First-principles data

DFT-HSE06 gives Sn on Si's site next to a vacancy of O in alpha-quartz SiO2 (P3221) (charge -1, spin 1/2, about C1 symmetry, nucleus: O with 1 Si at 1.57 Å and 1 Sn at 2.04 Å, 2.04 Å from the atom with the most spin) a principal ¹⁷O hyperfine value (smallest in size) of -105 MHz, a principal ¹⁷O hyperfine value (middle in size) of -106 MHz, a principal ¹⁷O hyperfine value (largest in size) of -147 MHz and a core-polarization part of the isotropic ¹⁷O hyperfine coupling of 9.90 MHz.

LAK with a full core hole on r2SCAN geometries predicts that an O atom (neighbours Ga at 1.93 Å (which has 4 O), Zn at 1.95 Å (5 O), Ga at 1.97 Å (5 O)) in InGaZnO4 in the amorphous phase (defect-free, quenched sample 4, 1 eV broadening, energy scale calibrated to ZnO's measured peak) (remark: not checked against measurements; a learned potential made the glass) has a peak cross-section of the O K-edge absorption (1st of 4 peaks) of 1.05 Mb, a peak cross-section of the O K-edge absorption (2nd of 4 peaks) of 0.66 Mb, a peak cross-section of the O K-edge absorption (3rd of 4 peaks) of 0.64 Mb and a peak cross-section of the O K-edge absorption (4th of 4 peaks) of 0.51 Mb.